We ran DFT (r2SCAN) on a (100) slab of Cu3Sn (I4/mmm, no. 139) (d_slab = 3.8 Å) (remark: doubtful) and found that its DOS within ~0.2 eV of E_F is 0.419 states/eV per atom.
When the (010) surface of MgPt2Si2 (C2/m) (13.7 Å film) is calculated with WC, the DOS within ~0.2 eV of E_F is 0.321 states/eV per atom.
We ran HISS on a (010) slab of Mg2La3Pt2AuIn (Amm2, no. 38) (d_slab = 6.6 Å) and found that its DOS within ~0.2 eV of E_F is 0.600 states/eV per atom.
When a (100) slab of FeRhCu2 (I-4m2, no. 119) (d_slab = 3.7 Å) is calculated with DFT (PBEsol), the DOS within ~0.2 eV of E_F is 0.437 states/eV per atom and the highest spin magnetic moment among all atomic sites is 2.364 μ_B.
We ran DFT (PBEsol) on the (001) surface of RhGa4 (P-421c) (9.7 Å film) (remark: doubtful) and found that its DOS within ~0.2 eV of E_F is 0.281 states/eV per atom.
We ran optB88-vdW on a (110) slab of V2In (I4/mmm, no. 139) (d_slab = 11.2 Å) and found that its DOS within ~0.2 eV of E_F is 1.073 states/eV per atom.
We ran DFT-LDA on a (100) slab of HfTaSi (P4/nmm, no. 129) (d_slab = 11.3 Å) and found that its DOS within ~0.2 eV of E_F is 0.729 states/eV per atom.
When Pd6NiAl2 (Fmmm) is calculated with rev-vdW-DF2, the DOS within ~0.2 eV of E_F is 0.591 states/eV per atom.
When a (001) slab of beta-Mn-type Pd3Ag2S (d_slab = 7.2 Å) is calculated with DFT (r2SCAN), the DOS within ~0.2 eV of E_F is 0.502 states/eV per atom.
When V2Mo2Al3 (R-3m, no. 166) is calculated with PBEsol+SOC, the DOS within ~0.2 eV of E_F is 0.772 states/eV per atom.
When a (311) slab of L12 AuCu3 (d_slab = 6.7 Å) is calculated with DFT (r2SCAN), the DOS within ~0.2 eV of E_F is 0.273 states/eV per atom.
When a (101) slab of La5Cu4Zn (P4/mmm, no. 123) (d_slab = 10.6 Å) is calculated with hybrid DFT (HSE06), the DOS within ~0.2 eV of E_F is 0.677 states/eV per atom.
When Nb3Au2 (I4/mmm, no. 139) is calculated with DFT (PBEsol), the DOS within ~0.2 eV of E_F is 0.690 states/eV per atom.
We ran PBEsol+SOC on FeIrGa (P-62m) and found that its DOS within ~0.2 eV of E_F is 0.586 states/eV per atom, its highest spin magnetic moment among all atomic sites is 2.694 μ_B and its magnitude of the largest atomic orbital magnetic moment is 0.119 μ_B.
We ran DFT (r2SCAN) on a (100) slab of InBi3Te4 (I4/mmm, no. 139) (d_slab = 16.0 Å) (remark: doubtful) and found that its DOS within ~0.2 eV of E_F is 0.457 states/eV per atom.
We ran DFT (PBEsol) on a (100) slab of HfZrCoAs (P21/m, no. 11) (d_slab = 9.9 Å) and found that its DOS within ~0.2 eV of E_F is 0.756 states/eV per atom.
When a (11-20) slab of Hf2ZnN (R-3m, no. 166) (d_slab = 9.6 Å) is calculated with hybrid DFT (HSE06), the DOS within ~0.2 eV of E_F is 0.368 states/eV per atom.
When L21 TiRu2Ge is calculated with DFT-LDA (remark: doubtful), the DOS within ~0.2 eV of E_F is 0.051 states/eV per atom.
We ran MS1 on the (101) surface of Y6In3O2 (I4/mmm) (9.1 Å film) and found that its DOS within ~0.2 eV of E_F is 0.712 states/eV per atom.
When TaW3 (Immm, no. 71) is calculated with r2SCAN+rVV10, the DOS within ~0.2 eV of E_F is 0.348 states/eV per atom and the average Fermi velocity is 7.930 10⁵ m/s.
We ran DFT-LDA on Sr2IrNiO6 (I4/m) and found that its DOS within ~0.2 eV of E_F is 0.699 states/eV per atom, its spin polarization near E_F is 4.93 % and its highest spin magnetic moment among all atomic sites is 1.557 μ_B.
When a (010) slab of La2Ni2Ga (C2/c, no. 15) (d_slab = 11.0 Å) is calculated with DFT (r2SCAN), the DOS within ~0.2 eV of E_F is 0.770 states/eV per atom.
We ran hybrid DFT (HSE06) on a (11-20) slab of CoAl3 (P-3m1, no. 164) (d_slab = 8.4 Å) and found that its DOS within ~0.2 eV of E_F is 0.303 states/eV per atom, its spin polarization near E_F is -2.03 % and its highest spin magnetic moment among all atomic sites is 1.699 μ_B.
When Ba2EuReO6 (Fm-3m, no. 225) is calculated with PBEsol+SOC (remark: not the ground state), the DOS within ~0.2 eV of E_F is 0.625 states/eV per atom, the highest spin magnetic moment among all atomic sites is 6.175 μ_B and the magnitude of the largest atomic orbital magnetic moment is 0.608 μ_B.
When a (100) slab of U2Ir2In (P4/mbm, no. 127) (d_slab = 3.8 Å) is calculated with DFT (r2SCAN), the DOS within ~0.2 eV of E_F is 1.025 states/eV per atom, the spin polarization near E_F is 42.13 % and the highest spin magnetic moment among all atomic sites is 2.349 μ_B.
When a (110) slab of Ta8Mo (I4/mmm, no. 139) (d_slab = 13.9 Å) is calculated with r2SCAN+rVV10+SOC, the DOS within ~0.2 eV of E_F is 1.213 states/eV per atom.
When a (010) slab of Ca6Zn5Ga (Cmmm, no. 65) (d_slab = 22.9 Å) is calculated with HISS, the DOS within ~0.2 eV of E_F is 0.531 states/eV per atom.
We ran vdW-DF-C09 on a (110) film of YAuAgIn (about 10 Å thick) and found that its DOS within ~0.2 eV of E_F is 0.556 states/eV per atom.
When a slab cut parallel to the (001) plane of RhPt2 (thickness ~12 Å, Pd replacing the outermost Pt atoms) is calculated with DFT (r2SCAN), the DOS within ~0.2 eV of E_F is 1.687 states/eV per atom.
We ran vdW-DF-cx on a slab cut parallel to the (11-20) plane of CaCu2Al (thickness ~10 Å, Ga replacing the outermost Al atoms) and found that its DOS within ~0.2 eV of E_F is 0.553 states/eV per atom.
We ran HSE12s on TiFe2Al5 (I4/mmm, no. 139) and found that its DOS within ~0.2 eV of E_F is 0.295 states/eV per atom, its spin polarization near E_F is -7.97 % and its highest spin magnetic moment among all atomic sites is 3.159 μ_B.
When a (10-10) slab of HfPdIn (P-62m, no. 189) (d_slab = 19.7 Å) is calculated with DFT (r2SCAN), the DOS within ~0.2 eV of E_F is 0.516 states/eV per atom.